Calculated properties

* ordered CuI$_{0.5}$Cl$_{0.5}$ in P-4m2: PET-OMat-S (machine-learned potential) (remark: doubtful: the cell and its end members may not have kept one structure) CuI–CuCl mixing energy (F-43m endmembers as reference) 22.23 meV per atom